Formula, System, Method, Remark, Result
amorphous indium-zinc oxide (2:1 In:Zn), "In atom (bonded to 6 O; 3.98 Å from the defect) at an O vacancy holding one H (charge +1; as H on metal; the missing O was bonded to 3 In; nearest metals In at 2.0 Å, In at 2.3 Å, In at 3.4 Å, In at 3.6 Å and In at 3.8 Å)", HSE06 on r2SCAN geometries, "such values missed their lab check, which had only other elements; a learned potential made the glass; the sign means little, as η is near 1", quadrupole coupling constant C_Q of ¹¹⁵In 190 MHz
Ru(CH3)Cp(CO)2 adsorbed on Ru(0001) precovered with 7.5 CO per nm², 1.59 nm² surface supercell, optB88-vdW//rev-vdW-DF2, the same calculation in rev-vdW-DF2 missed its lab check on clean surfaces; it may split as it lands, "E_ads − E_ads(clean surface), positive if weaker 0.42 eV"